Q: What does r2SCAN give for Alᵢ in AuAl (P2₁/m, no. 11) (cell with β = 92°) (remark: not checked against measurements; a lower path may exist)?
A: The activation volume of migration along the b axis is 1.1 Å3, the ν0 (Vineyard), b-axis hop is 1.1 THz and the magnitude of the imaginary frequency at the saddle point along b is 1.6 THz.

Q: What does r2SCAN give for Mo vacancy in Mo3Si (Pm-3n) (remark: not checked against measurements)?
A: The migration volume is -0.6 Å3, the harmonic transition state theory (hTST) attempt frequency is 17 THz and the magnitude of the imaginary frequency at the saddle point is 3.7 THz.